{"compound": "LiAlGeS₄", "space_group": "No. 82", "method": "r2SCAN shifted to the HSE06 gap", "static index of refraction (electronic only)": 2.17, "high-frequency relative permittivity": 4.72, "real refractive index (589 nm)": 2.25, "long-wavelength birefringence": 0.014, "birefringence value (Δn) at λ = 589 nm": 0.022, "Abbe no.": 21}
{"compound": "RbCuPuS₃", "space_group": "No. 63", "method": "r2SCAN+rVV10 shifted to the HSE06 gap", "static index of refraction (electronic only)": 2.63, "high-frequency relative permittivity": 6.89, "real refractive index (589 nm)": 3.19, "long-wavelength birefringence": 0.680, "birefringence value (Δn) at λ = 589 nm": 1.301, "direct absorption onset at α = 1 μm⁻¹ [eV]": 1.71}